DFT results

## ordered Cd0.5Hg0.5S0.5Se0.5(11-20) slab (R3m), slab thickness = 6.4 Å
DFT-r2SCAN results
electron affinity: 4.38 eV

## intermetallic AuIn4 (Ccce)
MACE-MPA-0 (machine-learned potential) results
frequency of the lowest Γ-point optical mode (negative values denote imaginary frequencies): 32.30 1/cm

## vacancy-ordered double perovskite Rb2WCl6(111) slab, slab thickness = 17.0 Å
DFT-PBEsol results
specific surface energy: 0.08 J/m2

## FeAsS (P21/c), (010) surface, 11.2 Å film
DFT-HSE06 results
remark: doubtful: the step to a band edge, which was taken from another method's bands, may not hold here
electron affinity: 4.34 eV

## indium monotelluride(101) slab (I4/mcm), slab thickness = 5.4 Å
HSEsol results
E_vac − E_VBM: 5.02 eV

## GeSb2Se4 (R3m), sheet, 1 layer
DFT-HSE06 results
remark: doubtful
electron affinity: 4.69 eV

## ThCo2Sn2 (P4/nmm)
DFT-PBEsol results
remark: without LO-TO splitting
maximum zone-center phonon frequency (no LO-TO splitting): 272 1/cm

## ordered In0.25Ga0.75N(010) slab (Cm), slab thickness = 6.5 Å
optB86b-vdW results
electron affinity: 4.61 eV

## Li5NCl2(11-20) slab (R-3m), slab thickness = 9.0 Å
DFT-HSE06 results
electron affinity: 1.61 eV

## GeSi4C (P3m1), neutral Ge vacancy, 24-atom cell
DFT-r2SCAN results
remark: doubtful
DOS near EF (about ±0.4 eV): 0.245 states/eV per atom

## zinc-blende MgSe (F-43m), (110) surface, 6.3 Å film
HSE06@PBE results
E_vac − E_VBM: 6.61 eV

## indium gallium aluminum nitride (In3GaAl2N6) (P1), point defect O_N (site 2 of 6), 1 out of 12
DFT-PBEsol results
remark: doubtful: it relaxed to a cell whose proportions differ from the given one's by over 8%
substitutional energy: -1.95 eV

## 2H-tin disulfide (P-3m1), 2D form, 2L
DFT (LDA) results
cleavage energy: 0.17 J/m2

## C15 NaPt2 (Fd-3m), neutral O interstitial, 24-atom cell
DFT-r2SCAN results
DOS near EF (about ±0.4 eV): 0.408 states/eV per atom

## zirconium beryllium silicide (ZrBeSi) (P63/mmc), (11-20) face, slab thickness = 5.6 Å
DFT-PBEsol results
calculated band gap: 0.00 eV

## thallium yttrium sulfide (TlYS2) (R-3m)
DFT-r2SCAN results
calculated lowest direct bandgap: 2.959 eV